Computed values

DFT (PBEsol) gives CsNa$_2$O$_6$RbTi$_2$ (space group Amm2) a formation energy of -2.48 eV per atom.

PET-OMat-S (machine-learned potential) predicts that Ag2HgCl3I (space group P1) has a formation energy of -0.61 eV per atom.